Simulation summary

β-trisilicon tetranitride, carbon at the nitrogen position next to a silicon-on-nitrogen antisite, charge -1, spin 1/2, on the N site with 3 Si at a mean 1.73 Å and the N site with 3 Si at a mean 1.73 Å, about C1 symmetry, nucleus: Si with 4 N at 1.69 to 1.73 Å, 2.99 Å from the atom with the most spin by DD-PBE0 on HSE06 geometries (remark: this charge is never the stable one) => spin-up minus spin-down electron count in the atom's Voronoi cell 0.012 electrons
hydroxylated m-HfO2(001) at a bridging OH coverage of 7.6 nm⁻², C atom (bonded to 3 H and C) of intact adsorbed EtSH, coverage 0.95 × 10¹⁴ cm⁻² by PBEsol ΔSCF on r2SCAN+rVV10 geometries (remark: its lab check passed, but had no case like this) => C 1s core-level binding energy (CLBE, from the surface's pre-adsorption vacuum level, aligned to one measured peak) 290.36 eV
amorphous indium tin oxide (In:Sn = 9:1 in atomic ratio) with interstitial hydrogen, 153-atom model no. 6, EF = E_CBM, chemical potential from ½H2 by r2SCAN (remark: a learned potential made the glass; the activation energy is too high, to judge by measurements on In-Ga-Zn oxides) => E_f + Em (lowest formation energy, long-range migration barrier), q = +1 -0.57 eV
otherwise H-covered 4H-SiC(11-20), reaction H(g) + CH3* → CH4(g) (abstraction by a radical) at a surface Si atom, a neighbouring C bears H, 1.07 nm² cell by r2SCAN+rVV10 => zero-point correction to Ea from the adsorbed state 0.06 eV, zero-point vibrational energy (ZPVE) correction to the TS energy, relative to the separated reactants 0.07 eV, zero-point correction to E_ads before reaction 0.01 eV
AlH(CH3)2* → Al(CH3)2* + H* on Al/Ni-terminated NiAl(110) with 7.5 preadsorbed CH3 per nm², periodic surface cell of 0.94 square nanometres by r2SCAN+rVV10//rev-vdW-DF2 (remark: the same calculation in rev-vdW-DF2 missed its lab check on clean surfaces' barriers; the layer rearranges into a higher form than its reference, and a lower one may exist; an adsorbed state may be short-lived; the layer rearranges into a lower form than its reference; the layer has a lower arrangement that the search missed; counts from the reactant's rearranged layer; the top may be too high, as its layer is in a higher form than the reactant's) => reverse reaction barrier with respect to separately adsorbed products 0.16 eV
ruthenium monoaluminide [Pm-3m], N adatom on the (110) surface, unreconstructed vicinal (5 4 -1) surface, steps along [1-11], terrace width 10.9 Å, one N per 10.3 Å of step length, N at a mid-terrace site coordinated to 2 terrace Ru by PBEsol (remark: not checked against measurements) => energy relative to the most stable terrace site 0.03 eV
In-site-doped InP (F-43m) with 3.1×10²⁰ Y atoms per cm³ (1.56% of that sublattice), host at its undoped r2SCAN+rVV10 lattice constants, with regularly spaced neutral dopants by r2SCAN (remark: not checked against measurements) => mean linear eigenstrain of the cell 0.113 %, doping-induced linear strain coefficient β (ε = βN) 3.69 Å^3, calculated band gap change due to dopant-induced lattice strain alone -0.020 eV
m-phase HfO2(001) on an amorphous SiO2 layer, Si atom (bonded to 4 O at 1.62 to 1.67 Å; 5.1 Å from the defect's centre; 0.6 Å into the amorphous SiO2 from the interface) at interstitial H (charge +1; 0.6 Å into the amorphous SiO2 from the interface) in a stack by PBEsol ΔSCF on HSE06 geometries (remark: atoms' shifts narrowly missed their lab check; one small model of the interface; the frozen core made Si's shifts 12% too large in test molecules) => Si 2p chemical shift from the average binding energy in the bulk-like region of the amorphous SiO2 in the absence of the defect 0.06 eV, Si 2p ΔBE (initial-state part, ref. mean BE inside a-SiO2 without the defect) 0.58 eV, final-state contribution to the Si 2p core-level shift relative to the mean line inside defect-free amorphous SiO2 -0.52 eV
cubic diindium trioxide, gallium at the indium position next to silicon at the indium position, charge +1, C1 symmetry, local vibrational mode: the 3rd highest of 4 found about its light atoms by r2SCAN => mode kinetic energy fraction on the defect Si 0.44, fraction of the mode's kinetic energy on an O atom 1.70 Å from the defect's Si (largest fraction among 3 such atoms) 0.17, fraction of the mode's kinetic energy on an O atom 1.70 Å from the defect's Si (2nd largest fraction among 3 such atoms) 0.15, mode kinetic energy fraction on O at 1.70 Å from the defect Si atom (3rd highest value among 3 such neighbors) 0.11, angle of the mode eigenvector to a ⟨110⟩ axis at the defect's silicon atom 20 °
NO/Ir(111) with 1.9 EtCp nm⁻² preadsorbed, periodic surface cell of 1.61 square nanometres by r2SCAN+rVV10//rev-vdW-DF2 (remark: the same calculation in rev-vdW-DF2 missed its lab check on clean surfaces; the layer rearranges into a lower form than its reference; the clean surface's cell may differ in width) => change in adsorption energy relative to the clean surface (positive = weaker binding) -0.09 eV
amorphous InGaO_x (In/Ga = 1/5), O atom (bonded to 3 Ga at 1.84 to 2.08 Å) (the lower in coupling of 2 such), quenched, defect-free, sample ID 8 by LAK on r2SCAN geometries (remark: such values missed their lab check; a learned potential made the glass) => C_Q (e²qQ/h) of ¹⁷O 4.35 MHz
gas-phase ligand-exchange intermediate (reactants WBr5 + AlH(CH3)2, products WHBr4 + Al(CH3)2Br), doublet, with both the old and the new bonds, off the path by r2SCAN-D4//ωB97X-D3(BJ) (ωB97X-V for some structures) (remark: not checked against measurements; strong spin-orbit coupling is left out) => enthalpy relative to the separated reactants at 298 K -155.1 kJ/mol
reaction RhCp(CO)2* → RhCp(CO)* + CO* on Rh(211) precovered with 7.9 NH per nm², periodic surface cell of 1.78 square nanometres by harmonic transition-state theory on r2SCAN+rVV10//rev-vdW-DF2 (remark: the same calculation in rev-vdW-DF2 missed its lab check on clean surfaces' barriers; the barrier may be too high, as the path starts above the reactants' lowest state; the slab's lower magnetic state isn't used; may be too fast, as any rise to the separated fragments isn't counted) => log10 γ (reaction probability per gas-phase collision with the surface, no blocking by the layer, 300 °C) 0.0
gaseous Ni(OH)(iPr-amd)⁻, doublet, anion of: (N,N'-diisopropylacetamidinato)(hydroxo)nickel by ωB97X-D3(BJ) => Ni–O separation 1.867 angstrom, shortest central atom–ligand distance d(Ni–N) 2.095 angstrom, max. central atom-ligand distance d(Ni-N) 2.111 angstrom, bond angle ∠(N–Ni–N) 63 °, smallest nitrogen–nickel–oxygen angle 147 °, largest N–Ni–O bond angle 150 °
amorphous Ga-Zn oxide (Ga:Zn = 1:5), O atom (bonded to 1 Ga and 3 Zn at 1.87 to 2.06 Å), defect-free, quenched sample 5 by r2SCAN with semicore states (remark: such values missed their lab check; a learned potential made the glass) => C_Q (e²qQ/h) of ¹⁷O 3.41 MHz
single Sc atom on freestanding 1T-PtS2 monolayer with one S vacancy in the top S layer, at the energy maximum along the penetration reaction coordinate by r2SCAN+rVV10 => out-of-plane position relative to the sheet center plane 0.48 angstrom, Bader charge of Sc 1.71 e, Hirshfeld magnetic moment of Sc 0.09 μ_B, N↑ − N↓ 1 μ_B, nearest-neighbor Sc–Pt distance 2.43 angstrom, nearest-neighbor Sc–S distance 2.51 angstrom
unmodified platinum (111), ordered monolayer of the phosphonic acid C7H9O3P (R-PO(OH)2 → RPO3H* + ½ H2, R = benzyl) by optB88-vdW on rev-vdW-DF2 geometries (remark: not checked against measurements; a small difference, which magnifies errors; at one density or more, includes a rearrangement of the surface) => reaction energy ΔEr per molecule inserted into the monolayer (from 3.75 to 4.28 molecules/nm², negative if downhill) -0.1 eV
an extra Co atom in amorphous As2Se3, charge +3, Fermi level at mid-gap, mean over cells' lowest sites by r2SCAN (remark: not checked against measurements; a learned potential made the glass; charge or spin leaves the guest in some cells; the guest binds to a flaw of the glass in some cells) => solution energy referenced to bulk Co 1.73 eV, E_sol (ref. free Co atom) -2.89 eV
amorphous InGaO_x (In/Ga = 1/2), In atom (bonded to 5 O; 3.91 Å from the defect) at an O vacancy (charge +2; the missing O was bonded to 1 In and 2 Ga; nearest metals Ga at 1.8 Å, In at 2.1 Å, Ga at 2.6 Å, Ga at 3.2 Å and In at 3.3 Å) by LAK on r2SCAN geometries (remark: such values missed their lab check, which had only other elements; a learned potential made the glass; includes a lasting rearrangement of the glass) => ¹¹⁵In nuclear quadrupole coupling constant (C_Q) -149 MHz
In-on-Al substitutional defect near the amorphous Al2O3/amorphous InGaZn4O7 heterointerface, 0.3 Å from interface 2 in a-Al2O3, coordinated by 4 O by HSE06 (remark: one site in one model) => net spin magnetic moment in charge state 0 0.00 μ_B, nearest-neighbour distance of the In atom (In–O), q = 0 2.015 angstrom, net atomic charge on the In atom from IAO population analysis, charge state 0 1.20 e
α-cristobalite SiO2(101) with a single-silanol density of 4.9 nm⁻², reaction Ge-O-H* + Ti(OMe)4 → Ge-O-Ti(OMe)3* + MeOH (next cycle's ligand exchange; following O-H* + GeCl4 → O-GeCl3* + HCl and then O-GeCl3* + H2O → O-GeCl2(OH)* + HCl and then O-GeCl2(OH)* + H2O → O-GeCl(OH)2* + HCl and then O-GeCl(OH)2* + H2O → O-Ge(OH)3* + HCl; the grafted Ge is bonded to one O of the surface), computational cell spanning 1.63 nm^2 by r2SCAN+rVV10 (remark: charges from the smooth valence density) => net Bader charge of the reacting H at the TS 0.64 e, net Bader charge of the reacting Ti at the TS 2.25 e
Si2N2O [Cmc21], B on Si's site next to O on N's site, charge 0, C1 symmetry, local vibrational mode: the highest of 2, mainly a stretch of O-B by r2SCAN (remark: may lie within the host's longitudinal optical band) => mode kinetic energy fraction on the defect B 0.45, modal KE fraction (O neighbour, 1.38 Å from defect B) 0.26, modal KE fraction (N neighbour, 1.48 Å from defect B) 0.02
aqueous conversion of [Hf(C4H6NO4)(OH)3(H2O)2] (distorted octahedral, singlet, ligand bound by 1 carboxyl O, protonated at amine N) to [Hf(C4H5NO4)(OH)2(H2O)] (octahedral, singlet, ligand bound by 1 amine N and 2 carboxyl O), balanced by liquid water; ligand, in any protonation state: L-aspartate by ωB97M-V/SMD//B3LYP-D4 with no outer waters (remark: not checked against measurements) => change in standard Gibbs free energy at 25 °C -8.1 kJ/mol
nitrogen ingress at the θ-CuAl2(001) surface with Al termination, most weakly bound atom of a 5.5 atoms/nm² N adlayer (4 per cell), the rest remaining adsorbed, from its most stable subsurface site within 2.15 Å of the surface to its most stable site at a depth of 2.15–5 Å by rev-vdW-DF2 + harmonic transition-state theory (remark: not checked against measurements; a whole plane shifted sideways, so it may depend on the slab's size) => common logarithm of the first-order rate constant (s⁻¹) at 200 °C 3.1, common logarithm of the first-order rate constant (s⁻¹) at 300 °C 4.9, common logarithm of the first-order rate constant (s⁻¹) at 400 °C 6.1